{"compound": "ScHf5N5", "space_group": "P-1", "system": "C substituting for N (site 2 of 3), 1 in 15", "method": "DFT-HSE06", "DOS within ~0.4 eV of EF [states/eV per atom]": 0.248}
{"compound": "(110) TaCs2F2Br4 surface", "space_group": "C2/m", "system": "thickness t = 12.2 Å", "method": "WC", "remark": "doubtful: it includes the strain energy of another functional's geometry", "surface energy per unit area [J m-2]": 0.08}
{"compound": "(100) PtLaGe3 surface", "space_group": "I4mm", "system": "thickness t = 6.7 Å", "method": "DFT-r2SCAN", "surface energy per unit area [J m-2]": 0.86}
{"compound": "(010) double perovskite strontium yttrium tantalate surface", "system": "thickness t = 11.7 Å", "method": "DFT-PBEsol", "EA [eV]": 2.13}